First-principles data

[HSE06] Zn3Mg2Se3TeS (space group Cm): calculated E_g^dir = 2.173 eV
[HSE06] BaZnO2 (space group Cmcm), at 10 GPa: calculated E_g^dir = 4.200 eV
[PBEsol] SiC (space group Imm2), at a pressure of 2 GPa (remark: doubtful: the gap is so narrow that the bands may be crossed or inverted): calculated E_g^dir = 1.498 eV; vs expt.: SiC (3C, F-43m) at ambient pressure: smallest direct gap 6.0 eV (298 K)
[WC] GaAlPSb (space group Pmm2): calculated E_g^dir = 0.327 eV
[GW (G₀W₀@HSE06)] TaCa2RbO5 (space group Immm): calculated E_g^dir = 5.777 eV
[HSE06] In2Al3GaAs4P2 (space group Cm): calculated E_g^dir = 1.391 eV
[WC] MgCdO2 (space group R-3m): calculated E_g^dir = 1.831 eV
[revPBE0] Y4ZnSe7 (space group Cm): calculated E_g^dir = 2.558 eV
[HSE06] HgZn2CdSeTe3 (space group Cm), +2% equibiaxial strain in (001), other strain components zero: calculated E_g^dir = 1.037 eV, strain energy = 7.180 meV/atom, average in-plane stress (σ_xx + σ_yy)/2 (tensile > 0) = 1.805 GPa
[PBEsol] SrGe2Br5Cl (space group Cm): calculated E_g^dir = 2.708 eV
[PBE0] InCuBeSe3 (space group Cm), at the lattice parameters of BeCuGaSe3: calculated E_g^dir = 2.349 eV
[r2SCAN] BaMg2SeS2 (space group Immm), +1.5% uniaxial strain along [001]: calculated E_g^dir = 2.308 eV
[r2SCAN] ZnLiPO4 (space group I-4), +1% axial strain in the [100] direction: calculated E_g^dir = 5.811 eV
[mBJ] HfGeO4 (space group Cmmm), +3% biaxial strain in the (001) plane: calculated E_g^dir = 3.342 eV
[LC-ωPBE] Y2C3N6 (space group C2/m), +2.4% biaxial strain in the (001) plane, other dimensions held: calculated E_g^dir = 8.998 eV, strain energy = 8.945 meV/atom, average in-plane stress (σ_xx + σ_yy)/2 (tensile > 0) = 4.481 GPa
[r2SCAN] Sr2GeO4 (space group I4/mmm), (001) biaxial strain, ε = +0.5%: calculated E_g^dir = 3.837 eV
[HSE06] Al2In2P3Sb (space group R3m), (11-20) biaxial strain, ε = +1%: calculated E_g^dir = 1.008 eV, strain energy = 2.218 meV/atom, average in-plane stress (σ_xx + σ_yy)/2 (tensile > 0) = 1.402 GPa
[PBEsol] BaMgTe2 (space group Cmcm): calculated E_g^dir = 1.497 eV
[r2SCAN] ScBa2O3Cl (space group P4/nmm): calculated E_g^dir = 4.200 eV
[HSE06+D3(BJ)] HfSnPtSe6 (space group R3), at 3 GPa: calculated E_g^dir = 1.546 eV
[PBE0] cubic CaCsBr3: calculated E_g^dir = 6.689 eV
[HSE06] Mg3ScGaO6 (space group R3m): calculated E_g^dir = 4.396 eV, hole conductivity effective mass (directional harmonic mean) = 1.264 m₀
[HSE06] RbIBr2 (space group P63/mmc), on the lattice of KIBr2: calculated E_g^dir = 3.038 eV
[LDA] Lu4SiGe3O14 (space group R-3m): calculated E_g^dir = 3.882 eV
[HSE06] Al2GaScN4 (space group Cmmm), +2.4% axial strain in the [100] direction: calculated E_g^dir = 3.420 eV
[HSE06] Al2In2PAs3 (space group P-4m2), at the lattice parameters of In2Al2PSb3: calculated E_g^dir = 0.510 eV
[MS-PBEl] SrBi2In2O7 (space group R32): calculated E_g^dir = 3.176 eV
[r2SCAN] Mg3CdS3Se (space group Pmm2): calculated E_g^dir = 2.975 eV
[HSE06+D3(BJ)] BiSbAlS4Br (space group Cm), (001) biaxial strain, ε = -2.4%: calculated E_g^dir = 2.312 eV, strain energy = 8.450 meV/atom, average in-plane stress (σ_xx + σ_yy)/2 (tensile > 0) = -2.568 GPa
[r2SCAN+D3(BJ)] SnTi2Ca2SiO10 (space group C2), (010) biaxial strain, ε = +0.75%: calculated E_g^dir = 3.212 eV
[HSE06] In2Ga5Sb7 (space group R3m): calculated E_g^dir = 0.311 eV
[SOGGA11-X] SrAgO2 (space group C2/m), +2.4% uniaxial strain along [001], other dimensions held: calculated E_g^dir = 3.427 eV